Na2SnF6 in P-31m / SG4 / elastic modulus C33: 64.39 GPa / elastic modulus C44: 29.99 GPa / Hill-averaged Poisson ratio: 0.268 / aggregate compressional wave velocity VP: 4.328 km/s / speed of sound (shear waves, polycrystal): 2.437 km/s / Debye temperature derived from elastic moduli: 334.3 K
MgLaCu2P2 in P-3m1 / DFT (PBEsol) / elastic modulus C33: 100.1 GPa / elastic modulus C44: 29.78 GPa / Hill-averaged Poisson ratio: 0.301 / aggregate compressional wave velocity VP: 5.119 km/s / speed of sound (shear waves, polycrystal): 2.730 km/s / Debye temperature derived from elastic moduli: 353.0 K
Pd6GeSi2 in P-6 / DFT (PBEsol) / elastic modulus C33: 206.3 GPa / elastic modulus C44: 98.67 GPa / Hill-averaged Poisson ratio: 0.362 / aggregate compressional wave velocity VP: 5.173 km/s / speed of sound (shear waves, polycrystal): 2.404 km/s / Debye temperature derived from elastic moduli: 333.2 K
Ir2Si3 in P-3m1 / DFT-LDA / elastic modulus C33: 330.5 GPa / elastic modulus C44: 74.07 GPa / Hill-averaged Poisson ratio: 0.366 / aggregate compressional wave velocity VP: 5.421 km/s / speed of sound (shear waves, polycrystal): 2.491 km/s / Debye temperature derived from elastic moduli: 343.6 K
Rb5NaO2Te in P4/mmm / HISS / elastic modulus C33: 28.59 GPa / elastic modulus C44: 5.26 GPa / Hill-averaged Poisson ratio: 0.333 / aggregate compressional wave velocity VP: 3.042 km/s / speed of sound (shear waves, polycrystal): 1.520 km/s / Debye temperature derived from elastic moduli: 155.0 K
In4Sb3Se in I-42m / DFT (PBEsol) / elastic modulus C33: 48.77 GPa / elastic modulus C44: 12.57 GPa / Hill-averaged Poisson ratio: 0.377 / aggregate compressional wave velocity VP: 3.136 km/s / speed of sound (shear waves, polycrystal): 1.393 km/s / Debye temperature derived from elastic moduli: 143.9 K
Zr3NbZn2 in P4/mmm / HSE06 hybrid DFT / elastic modulus C33: 123.2 GPa / elastic modulus C44: 66.36 GPa / Hill-averaged Poisson ratio: 0.390 / aggregate compressional wave velocity VP: 4.441 km/s / speed of sound (shear waves, polycrystal): 1.887 km/s / Debye temperature derived from elastic moduli: 236.9 K
Sr2PdGa3 in P-6m2 / DFT (PBEsol) / elastic modulus C33: 47.86 GPa / elastic modulus C44: 26.13 GPa / intraband plasma frequency ωp (isotropic average): 4.645 eV / basal-plane Drude plasma energy ħω_p: 4.970 eV / free-carrier plasma energy in the c direction: 3.914 eV / orientation-averaged ρλ product: 13.63 10⁻¹⁶ Ω m²
Co3IrSb4TeSe3 in R3 / DFT (PBEsol) / elastic modulus C33: 209.4 GPa / elastic modulus C44: 93.47 GPa / max. Γ phonon freq. (computed cell): 275.5 cm⁻¹ / ΔE_mix vs. R3 Ir4Sb4TeSe3 and R3 Co4Sb4TeSe3: -2.281 meV per atom / Hill-averaged Poisson ratio: 0.228 / aggregate compressional wave velocity VP: 5.093 km/s
Ta5Re in P4/mmm / HSE06 hybrid DFT / elastic modulus C33: 322.5 GPa / elastic modulus C44: 117.5 GPa / Hill-averaged Poisson ratio: 0.306 / aggregate compressional wave velocity VP: 4.621 km/s / speed of sound (shear waves, polycrystal): 2.442 km/s / Debye temperature derived from elastic moduli: 313.8 K
SrCuSn in P63/mmc / DFT (PBEsol) / elastic modulus C33: 43.69 GPa / elastic modulus C44: 25.31 GPa / intraband plasma frequency ωp (isotropic average): 4.348 eV / basal-plane Drude plasma energy ħω_p: 5.178 eV / free-carrier plasma energy in the c direction: 1.755 eV / orientation-averaged ρλ product: 13.37 10⁻¹⁶ Ω m²
ordered Hf0.5Zr1.5NbN3 in P-6m2 / DFT (PBEsol) / elastic modulus C33: 565.5 GPa / elastic modulus C44: 137.6 GPa / Hill-averaged Poisson ratio: 0.261 / aggregate compressional wave velocity VP: 7.559 km/s / speed of sound (shear waves, polycrystal): 4.299 km/s / Debye temperature derived from elastic moduli: 635.3 K
WMoRh6 in P-6m2 / DFT (PBEsol) / elastic modulus C33: 578.1 GPa / elastic modulus C44: 137.8 GPa / Hill-averaged Poisson ratio: 0.285 / aggregate compressional wave velocity VP: 6.231 km/s / speed of sound (shear waves, polycrystal): 3.415 km/s / Debye temperature derived from elastic moduli: 472.3 K
La2RhNiB2N2 in P-4m2 / HSE06 hybrid DFT / elastic modulus C33: 299.7 GPa / elastic modulus C44: 74.44 GPa / Hill-averaged Poisson ratio: 0.291 / aggregate compressional wave velocity VP: 6.047 km/s / speed of sound (shear waves, polycrystal): 3.280 km/s / Debye temperature derived from elastic moduli: 459.6 K
Sc3Zn2Sn in P4/mmm / DFT (PBEsol) / elastic modulus C33: 109.8 GPa / elastic modulus C44: 59.61 GPa / intraband plasma frequency ωp (isotropic average): 2.841 eV / basal-plane Drude plasma energy ħω_p: 3.183 eV / free-carrier plasma energy in the c direction: 1.985 eV / orientation-averaged ρλ product: 21.79 10⁻¹⁶ Ω m²
Ta4GaZnC2 in P-6m2 / DFT (PBEsol) / elastic modulus C33: 303.8 GPa / elastic modulus C44: 132.2 GPa / Hill-averaged Poisson ratio: 0.254 / aggregate compressional wave velocity VP: 5.239 km/s / speed of sound (shear waves, polycrystal): 3.008 km/s / Debye temperature derived from elastic moduli: 412.5 K